Simulation summary

DD-PBE0 on HSE06 geometries predicts that B on C's site next to vanadium (V, which isn't a vacancy) on Si's site in 4H-SiC (P63mc) (4H polytype, charge -1, spin 1/2, on the quasi-cubic site of C and the quasi-cubic site of Si, about Cs symmetry, nucleus: Si with 3 C at 1.90 to 1.92 Å and 1 B at 1.92 Å, 3.21 Å from the atom with the most spin, mean of 2 alike) (remark: a mean over unlike nuclei or directions; sensitive to the k-mesh; the isotropic part lacks core polarization) has an isotropic hyperfine constant a(²⁹Si) of -35.1 MHz and a silicon-29 dipolar hyperfine coupling constant (A∥ − A_iso)/2 of -1.61 MHz.
PBEsol on HSE06 geometries predicts that the complex formed by substitutional Au and the Li interstitial in diamond cubic Si (Fd3̄m, cubic) (charge +1, spin 3/2, about C3v symmetry, nucleus: Si with 4 Si at 2.35 to 2.36 Å, 5.86 Å from the atom with the most spin, mean of 3 alike) (remark: the ground state is unsure; the isotropic part lacks core polarization) has an isotropic hyperfine constant a(²⁹Si) of -5.23 MHz and a silicon-29 dipolar hyperfine coupling constant (A∥ − A_iso)/2 of -1.57 MHz.
r²SCAN on HSE06 geometries predicts that Si on N's site next to Ti on Si's site in β-Si3N4 (P63/m) (charge +3, spin 1, on the N site with 3 Si at a mean 1.74 Å, about Cs symmetry, nucleus: Si with 3 N at 1.70 to 1.75 Å, 2.71 Å from the atom with the most spin, mean of 2 alike) (remark: the isotropic part lacks core polarization) has an isotropic hyperfine constant a(²⁹Si) of -18.7 MHz and a silicon-29 dipolar hyperfine coupling constant (A∥ − A_iso)/2 of -3.14 MHz.